| formula | space group | theory | lowest optical phonon at the zone centre (negative if imaginary) [cm⁻¹] |
|---|---|---|---|
| Nb3WCN2 | Imm2, No. 44 | PET-OMAD-S (machine-learned potential) | 101.3 |